| Formula | Space group | Case | Theory | Remark | Result | measured |
|---|---|---|---|---|---|---|
| V5MoSi2 | P-4m2 | Zr substituting for V (site 1 of 2), 1 in 20 | r²SCAN+rVV10 | - | substitutional energy 1.53 eV | - |
| ordered In0.5Al0.5S | Pnma | - | LAK | doubtful: it includes the strain energy of another functional's geometry | enthalpy of formation -0.97 eV/atom | - |
| OsHBrCl5 | Cm | - | r²SCAN+D3(BJ) | - | enthalpy of formation -0.57 eV/atom | - |
| Ti3Cu | P4/mmm | - | PBEsol+DMFT | - | max. long-lived d moment (PM state) 0.176 Bohr magnetons; largest instantaneous d-shell moment m_inst 1.688 Bohr magnetons; quasi-particle mass in units of the bare band mass 1.186 | - |
| CuGeO3 | P21/c | (010) surface, 6.8 Å film | PBEsol | - | ionization energy 6.57 eV | - |
| PbO | P2_12_12_1 | - | MS1 | - | computed largest eigenvalue gap in the neighborhood of the Fermi level 2.031 eV; computed HOMO-LUMO gap 2.031 eV | PbO (phase not stated): band gap 2.8 eV |
| V3Mo2Rh(110) | P4/mmm | film thickness 6.4 Å | SG4 | - | electronic DOS in a window of about ±0.2 eV centered on the Fermi energy 1.153 states/eV per atom | - |
| Sr3MgIn(001) | Cmcm | film thickness 8.7 Å | LDA | doubtful | electronic DOS in a window of about ±0.2 eV centered on the Fermi energy 0.821 states/eV per atom | - |
| Ag6Cu5Al | Amm2 | - | r2SCAN | - | lattice parameter a 8.974 Å; unit-cell parameter b 2.793 Å; unit-cell edge length c 14.15 Å | - |
| ordered BeGeP1.5Sb0.5 | C2 | - | r2SCAN | - | enthalpy of formation -0.20 eV/atom | - |
| SrN6 | Fddd | Si incorporated on the N sublattice (Si_N) (3-fold site), on 1 of 36 sublattice sites | r2SCAN | - | total magnetization of the cell 1 Bohr magnetons; maximum spin magnetic moment on a single atom 0.214 Bohr magnetons | - |
| Ca3NSb | P6_3/mmc | As incorporated on the Sb sublattice (As_Sb), on 1 of 6 sublattice sites | PBEsol | - | computed largest eigenvalue gap in the neighborhood of the Fermi level 0.585 eV; computed HOMO-LUMO gap 0.585 eV | - |